Relaxed structures from a DFT study of interstitial Ag at the perfect screw dislocation in CdTe (F-43m)

They can include metastable forms and reference structures, such as a clean host or a free molecule. Learned potentials proposed many of the starting structures, and made any amorphous part.

The defect in the dipole's cell (AgCd288Te288, charge +2, net moment 1 μB), relaxed in r2SCAN:
577
Lattice="24.4714 -22.6404 2.3182 23.7863 22.6404 -2.3204 0 0 18.5481" pbc="T T T"
Te 14.301 10.775 -1.074
Cd 33.039 11.888 -0.861
Cd 30.333 8.119 -0.789
Cd 16.995 11.649 -0.829
Te 17.01 14.489 -0.824
Te 27.678 7.122 -0.672
Cd 22.307 7.97 -0.667
Te 22.328 10.807 -0.656
Te 30.36 10.944 -0.705
Cd 24.991 11.791 -0.617
Te 24.989 14.624 -0.457
Cd 19.658 15.491 -0.508
Cd 27.65 15.612 -0.5
Te 27.584 18.437 -0.207
Te 19.599 18.323 -0.137
Cd 22.259 19.323 -0.107
Te 2.265 -0.462 0.277
Cd 4.924 0.518 0.312
Cd 45.148 0.425 0.415
Cd 14.451 -3.307 0.48
Te 10.285 -0.433 0.527
Te 42.47 -0.573 0.61
Te 4.89 3.345 0.57
Cd 7.557 4.291 0.759
Te 7.568 7.129 0.808
Cd 39.766 4.229 0.871
Te 39.746 7.06 1.035
Cd 10.255 8.009 1.077
Cd 36.161 -7.122 1.154
Te 36.477 -4.247 1.245
Cd 37.054 0.583 1.192
Te 37.054 3.391 1.203
Cd 12.961 11.71 1.228
Te 12.94 3.239 1.289
Cd 34.37 8.105 1.318
Cd 11.931 -6.945 1.435
Cd 12.91 0.404 1.399
Te 15.626 6.982 1.363
Te 34.374 10.933 1.438
Cd 15.629 4.142 1.528
Cd 31.648 4.377 1.516
Te 31.684 7.194 1.517
Cd 18.309 7.898 1.538
Te 18.335 10.734 1.494
Te 9.258 -7.919 1.64
Te 34.321 -0.221 1.578
Cd 26.32 8.04 1.647
Cd 29.003 11.861 1.623
Te 11.935 -4.112 1.742
Te 20.989 3.226 1.693
Te 29.008 3.367 1.709
Te 23.662 7.052 1.652
Te 26.343 10.872 1.692
Cd 20.992 11.728 1.665
Cd 34.105 -2.961 1.795
Te 18.333 -0.585 1.825
Cd 23.642 4.221 1.752
Te 20.993 14.564 1.804
Te 29.007 14.69 1.798
Cd 20.986 0.398 1.925
Cd 28.975 0.55 1.887
Cd 23.653 15.551 1.875
Ag 40.215 -4.554 1.965
Cd 6.457 -3.216 2
Te 26.353 -0.473 1.983
Cd 26.242 19.374 2.139
Te 23.588 18.376 2.192
Te 23.842 -4.288 2.423
Te 31.762 -4.235 2.423
Cd 26.473 -3.282 2.379
Cd 18.509 -3.364 2.495
Te 6.268 -0.431 2.614
Cd 0.916 0.474 2.62
Te 46.509 -0.515 2.7
Te 29.361 -7.983 2.834
Cd 23.959 -7.109 2.763
Te 15.861 -4.303 2.805
Cd 8.917 0.538 2.85
Cd 24 -18.419 2.871
Te 21.299 -8.071 2.854
Cd 32.046 -7.092 2.938
Te 21.325 -19.387 2.958
Te 24.001 -15.584 2.988
Cd 26.672 -14.621 2.986
Te 26.687 -11.781 2.95
Cd 21.314 -10.903 2.993
Cd 29.356 -10.832 3.025
Cd 41.102 0.369 3.003
Cd 18.646 -14.669 3.127
Cd 15.933 -7.118 3.122
Te 8.911 3.362 3.088
Te 18.64 -11.838 3.175
Te 34.738 -11.778 3.24
Te 41.075 3.213 3.163
Te 11.595 7.046 3.421
Cd 38.411 8.037 3.379
Cd 13.271 -10.788 3.546
Te 37.471 -8.078 3.492
Cd 37.897 -3.241 3.532
Te 38.354 -0.459 3.471
Cd 35.713 4.335 3.547
Cd 11.59 4.201 3.574
Te 35.715 7.156 3.619
Te 14.302 10.768 3.562
Te 13.264 -7.953 3.711
Cd 14.286 7.926 3.664
Cd 40.178 -7.241 3.823
Te 14.288 -0.666 3.838
Te 33.012 3.471 3.825
Cd 30.329 8.12 3.844
Cd 17.002 11.62 3.82
Cd 33.035 11.89 3.776
Te 17.04 14.449 3.841
Cd 32.914 0.676 3.916
Te 16.959 3.174 3.868
Te 19.658 6.959 3.857
Te 30.356 10.946 3.929
Cd 7.895 -7 3.981
Cd 19.63 4.125 4
Cd 27.646 4.296 4.025
Te 27.673 7.123 3.962
Cd 22.311 7.962 3.968
Te 22.338 10.798 3.978
Cd 24.998 11.787 4.019
Cd 16.936 0.33 4.101
Te 24.998 3.298 4.077
Cd 19.67 15.483 4.144
Cd 27.66 15.61 4.135
Cd 10.467 -3.168 4.183
Te 30.333 -0.407 4.219
Te 25.002 14.619 4.176
Te 7.823 -4.166 4.277
Te 22.354 -0.531 4.269
Cd 24.993 0.473 4.284
Te 27.605 18.437 4.423
Cd 42.784 -3.336 4.542
Te 19.628 18.311 4.518
Cd 22.271 19.324 4.541
Te 40.197 -4.506 4.636
Te 27.809 -4.25 4.724
Cd 22.494 -3.336 4.721
Cd 30.403 -3.193 4.713
Te 19.853 -4.32 4.826
Te 2.267 -0.461 4.917
Cd 4.926 0.519 4.951
Te 25.317 -8.036 5.094
Cd 27.977 -7.073 5.129
Cd 14.449 -3.311 5.118
Cd 45.155 0.423 5.057
Te 25.351 -19.337 5.178
Cd 28.019 -18.367 5.211
Cd 19.949 -7.138 5.169
Te 10.283 -0.435 5.163
Te 4.891 3.346 5.208
Cd 19.972 -18.464 5.298
Te 28.028 -15.529 5.307
Cd 22.649 -14.669 5.313
Te 22.659 -11.832 5.31
Cd 25.325 -10.873 5.262
Te 33.466 -7.935 5.303
Te 42.484 -0.58 5.252
Te 19.975 -15.628 5.434
Cd 30.7 -14.575 5.433
Te 30.727 -11.728 5.358
Te 17.283 -8.066 5.432
Cd 7.558 4.29 5.396
Te 7.568 7.128 5.445
Cd 17.294 -10.895 5.504
Cd 33.411 -10.803 5.532
Cd 39.767 4.222 5.515
Te 39.746 7.054 5.673
Cd 10.256 8.007 5.713
Te 14.609 -11.77 5.837
Cd 36.166 -7.103 5.795
Cd 37.066 0.552 5.83
Te 37.058 3.367 5.837
Te 36.468 -4.237 5.893
Te 12.937 3.234 5.925
Cd 12.963 11.715 5.861
Cd 12.908 0.399 6.035
Te 15.625 6.969 5.998
Cd 34.368 8.108 5.955
Cd 11.93 -6.946 6.072
Te 18.361 10.682 6.119
Te 34.372 10.935 6.075
Te 34.323 -0.225 6.218
Cd 15.627 4.131 6.164
Cd 31.639 4.387 6.151
Te 31.68 7.202 6.152
Cd 18.318 7.854 6.171
Te 9.255 -7.917 6.277
Te 20.99 3.222 6.337
Te 29.002 3.37 6.345
Te 23.662 7.048 6.292
Cd 26.32 8.039 6.285
Te 26.344 10.87 6.332
Cd 21.003 11.713 6.301
Cd 29.003 11.86 6.262
Te 11.932 -4.113 6.377
Cd 23.642 4.217 6.389
Te 21.022 14.545 6.439
Te 29.008 14.69 6.438
Cd 34.103 -2.966 6.468
Te 18.333 -0.587 6.463
Cd 28.968 0.553 6.523
Cd 23.673 15.546 6.51
Cd 6.475 -3.214 6.632
Te 26.347 -0.47 6.619
Cd 20.987 0.394 6.564
Te 23.632 18.372 6.816
Cd 26.277 19.379 6.77
Cd 26.456 -3.28 7.014
Te 23.83 -4.289 7.059
Te 31.748 -4.234 7.065
Cd 18.51 -3.366 7.132
Te 46.513 -0.515 7.345
Te 6.271 -0.431 7.252
Cd 0.919 0.473 7.262
Cd 23.956 -7.11 7.4
Te 15.861 -4.304 7.442
Cd 24.001 -18.418 7.509
Te 21.297 -8.073 7.491
Te 29.353 -7.985 7.469
Cd 8.919 0.538 7.487
Te 21.327 -19.388 7.598
Te 24.001 -15.584 7.626
Cd 26.672 -14.622 7.622
Te 26.684 -11.782 7.587
Cd 21.311 -10.904 7.631
Cd 32.035 -7.09 7.567
Cd 41.11 0.352 7.641
Cd 29.353 -10.834 7.66
Te 8.91 3.361 7.726
Cd 18.644 -14.671 7.767
Te 18.639 -11.84 7.812
Cd 15.933 -7.119 7.759
Te 41.077 3.201 7.803
Te 34.741 -11.782 7.875
Cd 38.41 8.037 8.015
Te 37.484 -8.077 8.124
Te 38.367 -0.491 8.105
Te 11.592 7.04 8.057
Cd 13.269 -10.788 8.183
Cd 37.923 -3.287 8.178
Cd 11.589 4.196 8.212
Cd 35.713 4.331 8.171
Te 14.301 10.753 8.192
Te 13.263 -7.953 8.348
Te 35.714 7.153 8.251
Cd 14.282 7.914 8.297
Cd 17.019 11.543 8.436
Cd 33.034 11.892 8.414
Te 17.087 14.358 8.436
Cd 40.205 -7.265 8.47
Te 14.288 -0.667 8.475
Cd 32.905 0.69 8.541
Te 16.959 3.173 8.507
Te 33.007 3.483 8.457
Te 19.656 6.957 8.511
Cd 30.327 8.121 8.484
Cd 7.895 -6.998 8.62
Cd 19.63 4.124 8.644
Te 27.673 7.124 8.602
Cd 22.311 7.957 8.609
Te 22.34 10.792 8.623
Te 30.356 10.947 8.569
Cd 16.937 0.329 8.739
Te 24.998 3.297 8.717
Cd 27.646 4.297 8.665
Cd 24.998 11.785 8.66
Cd 10.47 -3.168 8.822
Te 25.004 14.617 8.822
Cd 19.68 15.472 8.762
Cd 27.661 15.611 8.777
Te 7.826 -4.164 8.917
Te 22.354 -0.532 8.91
Te 30.328 -0.404 8.853
Cd 24.993 0.473 8.924
Te 19.711 18.293 9.143
Te 27.609 18.438 9.07
Te 40.248 -4.528 9.181
Cd 42.831 -3.36 9.197
Cd 22.335 19.324 9.163
Cd 30.375 -3.193 9.344
Te 27.788 -4.254 9.358
Cd 22.494 -3.337 9.365
Te 19.853 -4.32 9.466
Te 2.274 -0.46 9.557
Cd 4.93 0.522 9.59
Te 25.314 -8.037 9.732
Cd 45.145 0.415 9.7
Te 25.35 -19.338 9.817
Cd 28.018 -18.368 9.849
Cd 19.948 -7.138 9.807
Cd 27.975 -7.076 9.767
Cd 14.45 -3.311 9.755
Te 10.285 -0.434 9.8
Te 4.892 3.348 9.847
Cd 19.97 -18.468 9.937
Te 28.025 -15.531 9.944
Te 22.657 -11.834 9.948
Cd 25.323 -10.874 9.899
Te 33.447 -7.95 9.93
Te 42.478 -0.599 9.9
Cd 22.647 -14.671 9.95
Te 30.719 -11.734 9.994
Cd 7.559 4.29 10.034
Te 19.975 -15.631 10.072
Cd 30.697 -14.58 10.069
Cd 17.294 -10.896 10.142
Te 17.282 -8.067 10.07
Cd 39.764 4.222 10.146
Te 7.567 7.128 10.083
Cd 33.403 -10.815 10.163
Te 39.745 7.053 10.309
Cd 36.141 -7.111 10.406
Cd 37.072 0.554 10.443
Cd 10.255 8.004 10.351
Te 14.608 -11.77 10.473
Te 36.357 -4.242 10.456
Te 37.054 3.368 10.465
Cd 12.959 11.7 10.486
Te 12.938 3.235 10.563
Te 15.625 6.973 10.637
Cd 34.368 8.107 10.587
Cd 11.929 -6.945 10.71
Cd 12.91 0.401 10.673
Te 34.373 10.935 10.71
Te 34.316 -0.2 10.843
Cd 15.628 4.135 10.802
Cd 31.642 4.385 10.792
Te 31.681 7.201 10.79
Cd 18.314 7.864 10.825
Te 18.353 10.694 10.781
Te 9.254 -7.916 10.916
Te 23.663 7.048 10.934
Cd 26.321 8.039 10.925
Cd 21.001 11.711 10.942
Cd 29.003 11.861 10.902
Te 11.933 -4.112 11.017
Cd 34.019 -2.929 11.024
Te 20.99 3.224 10.981
Te 29.004 3.37 10.983
Cd 23.643 4.217 11.03
Te 26.344 10.87 10.975
Te 18.334 -0.586 11.102
Te 21.011 14.544 11.082
Te 29.007 14.69 11.081
Cd 20.987 0.396 11.205
Cd 28.969 0.553 11.161
Cd 23.663 15.542 11.151
Cd 6.478 -3.213 11.274
Te 26.348 -0.472 11.259
Cd 26.276 19.376 11.418
Te 23.632 18.367 11.469
Te 23.834 -4.289 11.701
Te 31.715 -4.242 11.696
Cd 26.463 -3.282 11.663
Cd 18.509 -3.365 11.77
Te 6.276 -0.429 11.889
Cd 0.919 0.477 11.899
Cd 23.957 -7.11 12.039
Te 46.517 -0.521 11.981
Cd 23.997 -18.421 12.146
Te 21.297 -8.073 12.129
Te 29.353 -7.987 12.107
Te 15.861 -4.303 12.08
Cd 8.923 0.542 12.125
Te 21.325 -19.395 12.236
Te 26.682 -11.784 12.224
Cd 32.038 -7.095 12.201
Te 23.999 -15.587 12.263
Cd 26.669 -14.624 12.26
Cd 21.312 -10.904 12.269
Cd 29.351 -10.835 12.298
Cd 41.077 0.347 12.268
Cd 18.644 -14.672 12.404
Te 18.639 -11.841 12.45
Cd 15.933 -7.118 12.396
Te 41.068 3.198 12.437
Te 8.914 3.366 12.363
Te 34.734 -11.785 12.509
Te 40.294 -4.464 12.617
Cd 38.41 8.038 12.65
Te 37.462 -8.091 12.734
Cd 37.777 -3.254 12.739
Te 11.598 7.05 12.695
Cd 13.269 -10.787 12.819
Te 38.325 -0.474 12.751
Cd 11.593 4.204 12.848
Cd 35.714 4.332 12.802
Te 14.299 10.774 12.827
Te 35.714 7.155 12.885
Cd 14.289 7.931 12.933
Te 13.264 -7.952 12.985
Cd 40.173 -7.26 12.975
Cd 16.988 11.668 13.046
Te 17.014 14.504 13.022
Te 14.29 -0.664 13.114
Te 16.959 3.178 13.146
Te 33.011 3.478 13.098
Cd 30.33 8.12 13.122
Cd 33.036 11.89 13.05
Cd 32.907 0.684 13.181
Te 19.656 6.966 13.159
Te 27.675 7.123 13.24
Cd 22.313 7.961 13.25
Te 30.358 10.946 13.207
Cd 7.894 -6.997 13.26
Cd 19.629 4.131 13.286
Cd 27.648 4.297 13.303
Te 22.336 10.797 13.267
Cd 24.996 11.786 13.301
Cd 16.938 0.333 13.377
Te 25 3.297 13.356
Cd 19.661 15.493 13.388
Cd 27.654 15.61 13.416
Cd 10.469 -3.166 13.463
Te 22.355 -0.531 13.549
Te 30.331 -0.407 13.491
Te 24.996 14.618 13.464
Te 7.825 -4.164 13.561
Cd 24.994 0.473 13.562
Cd 42.698 -3.379 13.736
Te 19.599 18.324 13.713
Te 27.601 18.435 13.719
Cd 22.254 19.32 13.771
Te 27.804 -4.251 14.005
Cd 22.494 -3.336 14.003
Cd 30.397 -3.193 13.999
Te 19.853 -4.319 14.103
Te 2.275 -0.46 14.192
Cd 4.931 0.522 14.226
Cd 45.118 0.391 14.326
Te 25.317 -8.038 14.369
Cd 19.949 -7.137 14.444
Cd 27.977 -7.074 14.405
Cd 14.45 -3.308 14.393
Te 10.287 -0.431 14.438
Te 25.35 -19.336 14.454
Cd 28.018 -18.365 14.487
Cd 25.324 -10.875 14.537
Te 42.441 -0.623 14.523
Te 4.892 3.348 14.483
Cd 19.964 -18.474 14.572
Te 28.025 -15.529 14.581
Cd 22.646 -14.674 14.588
Te 22.658 -11.836 14.585
Te 30.723 -11.73 14.631
Te 33.458 -7.941 14.569
Te 19.973 -15.636 14.709
Cd 30.698 -14.577 14.707
Te 17.283 -8.066 14.706
Cd 7.559 4.29 14.671
Te 7.566 7.128 14.719
Cd 17.294 -10.895 14.778
Cd 33.408 -10.81 14.799
Cd 39.765 4.228 14.78
Te 39.746 7.059 14.945
Cd 36.164 -7.143 15.043
Cd 10.254 8.003 14.988
Te 14.609 -11.769 15.109
Te 36.519 -4.271 15.126
Cd 37.049 0.585 15.079
Te 37.052 3.393 15.107
Cd 12.955 11.692 15.133
Te 12.941 3.243 15.2
Cd 34.371 8.105 15.224
Cd 11.93 -6.944 15.347
Cd 12.912 0.407 15.31
Te 15.626 6.988 15.273
Te 34.375 10.933 15.347
Cd 15.63 4.147 15.438
Cd 31.645 4.384 15.431
Te 31.684 7.199 15.428
Cd 18.303 7.922 15.447
Te 18.32 10.76 15.39
Te 34.322 -0.232 15.477
Cd 29.005 11.859 15.539
Te 9.256 -7.917 15.553
Te 20.992 3.226 15.618
Te 29.006 3.37 15.621
Te 23.665 7.05 15.572
Cd 26.323 8.039 15.563
Te 26.345 10.87 15.612
Cd 20.985 11.729 15.574
Te 11.934 -4.111 15.655
Cd 34.145 -2.979 15.654
Te 18.334 -0.584 15.739
Cd 23.645 4.219 15.667
Te 20.984 14.568 15.71
Te 29.007 14.688 15.717
Cd 20.987 0.398 15.843
Cd 28.973 0.553 15.798
Cd 23.646 15.553 15.785
Cd 6.471 -3.215 15.917
Te 26.351 -0.472 15.896
Cd 26.228 19.371 16.049
Te 23.569 18.379 16.09
Te 23.836 -4.289 16.337
Te 31.792 -4.229 16.326
Cd 26.463 -3.281 16.301
Cd 18.51 -3.363 16.407
Te 6.274 -0.429 16.527
Cd 0.911 0.472 16.529
Te 46.503 -0.521 16.609
Te 29.362 -7.983 16.743
Cd 23.959 -7.11 16.676
Te 15.862 -4.302 16.717
Cd 23.986 -18.43 16.782
Te 21.299 -8.072 16.766
Cd 32.045 -7.088 16.842
Cd 8.922 0.542 16.762
Te 21.314 -19.413 16.869
Te 23.997 -15.593 16.9
Cd 26.667 -14.625 16.897
Te 26.686 -11.784 16.861
Cd 21.313 -10.903 16.905
Cd 29.355 -10.833 16.935
Cd 41.085 0.361 16.899
Cd 18.645 -14.669 17.039
Cd 15.934 -7.117 17.033
Te 8.914 3.365 17
Te 18.64 -11.838 17.086
Te 34.731 -11.785 17.149
Te 41.071 3.209 17.072
Te 11.597 7.05 17.333
Cd 38.41 8.039 17.288
Te 37.452 -8.097 17.395
Cd 37.824 -3.198 17.44
Te 38.329 -0.431 17.385
Cd 13.271 -10.787 17.456
Cd 11.593 4.205 17.486
Cd 35.71 4.338 17.45
Te 35.714 7.159 17.526
Te 13.265 -7.953 17.622
Cd 14.287 7.931 17.575
Cd 40.16 -7.287 17.663
Te 14.29 -0.662 17.749
Te 33.014 3.465 17.732
Cd 32.916 0.668 17.814
Te 16.959 3.183 17.78
Te 19.647 6.985 17.773
Cd 7.894 -7 17.896
Te 40.282 -4.473 17.85
Cd 19.625 4.148 17.913
Cd 27.65 4.295 17.94
Cd 16.937 0.337 18.013
Te 25.002 3.297 17.992
Cd 10.467 -3.167 18.099
Te 30.335 -0.409 18.127
Te 7.824 -4.166 18.199
Te 22.358 -0.533 18.183
Cd 24.996 0.473 18.199
Cd 42.825 -3.304 18.403
Te 27.821 -4.25 18.632
Cd 22.495 -3.337 18.639
Cd 30.418 -3.197 18.615
Te 19.854 -4.32 18.739
Te 25.321 -8.035 19.005
Cd 27.982 -7.074 19.041
Te 25.347 -19.34 19.088
Cd 28.015 -18.368 19.122
Cd 19.949 -7.137 19.08
Cd 19.968 -18.469 19.204
Te 28.026 -15.53 19.218
Cd 22.648 -14.671 19.223
Te 22.66 -11.833 19.221
Cd 25.327 -10.873 19.173
Te 33.461 -7.936 19.212
Te 19.975 -15.632 19.343
Cd 30.698 -14.576 19.344
Te 30.725 -11.729 19.269
Te 17.284 -8.065 19.343
Cd 17.295 -10.894 19.415
Cd 33.41 -10.805 19.441
Te 14.609 -11.768 19.747
